Computed values

Al$_6$As$_5$Sb (C222, orthorhombic), at 2 GPa by PBEsol -> theoretical band gap 1.07 eV
rhombohedral potassium niobate by optPBE-vdW -> theoretical band gap 2.36 eV
ZnHg$_3$STe$_3$ (R3m, rhombohedral), +2.4% biaxial strain in the (11-20) plane, other dimensions held by MVS -> theoretical band gap 1.04 eV
SnSi$_7$ (Cmm2, orthorhombic) by HSE06 -> theoretical band gap 0.64 eV
LiAuRb$_2$Se$_2$ (C2/m, monoclinic) by r2SCAN -> theoretical band gap 2.22 eV
AuLa$_2$LiO$_2$Se$_2$ (P$\bar{4}$m2, tetragonal), +2.4% biaxial strain in the (001) plane by revPBE0 -> theoretical band gap 2.83 eV
BiCsS$_2$ (R3m, rhombohedral) by HSE06 -> theoretical band gap 1.88 eV [experiment: BiCsS2 (β, CsSbS2 type, P21/c): band gap 1.43 eV]
Sr2OIBr (Ima2, orthorhombic) by WC -> theoretical band gap 3.48 eV
Sn$_2$Be$_2$PAs$_3$ (C2, monoclinic), -1.5% biaxial strain in the (001) plane by LDA -> theoretical band gap 0.57 eV
Cd2Hg2SeTe3 (R3m) by PBEsol0+SOC -> theoretical band gap 0.49 eV
Sr2RuN2 (I4/mmm) by PBEsol+DMFT -> theoretical band gap 0.00 eV
Pt$_4$Mo (I4/m, tetragonal), +1% biaxial strain in the (001) plane, other dimensions held by WC -> theoretical band gap 0.00 eV